Calculated properties

Formula  Space group  Method  Result
BiSrPO₆  P312  GGA-PBEsol  c33 118.2 GPa; c44 40.47 GPa; Voigt-Reuss-Hill Poisson ratio ν_VRH 0.303; aggregate compressional wave velocity V_P 5.362 km s⁻¹; polycrystalline shear wave velocity 2.853 km s⁻¹; θ_D from elastic constants 399.8 K
ordered Hf₀.₅Zr₁.₅Ni  P4mm  GGA-PBEsol  c33 174.9 GPa; c44 57.24 GPa; Voigt-Reuss-Hill Poisson ratio ν_VRH 0.336; aggregate compressional wave velocity V_P 4.753 km s⁻¹; polycrystalline shear wave velocity 2.363 km s⁻¹; θ_D from elastic constants 302.4 K
ReNbSeTe₃  P3m1  rVV10  c33 64.34 GPa; c44 13.50 GPa; Voigt-Reuss-Hill Poisson ratio ν_VRH 0.298
In₄CuAg  P4/mmm  GGA-PBEsol  c33 91.38 GPa; c44 28.60 GPa; Voigt-Reuss-Hill Poisson ratio ν_VRH 0.328; aggregate compressional wave velocity V_P 3.495 km s⁻¹; polycrystalline shear wave velocity 1.770 km s⁻¹; θ_D from elastic constants 210.9 K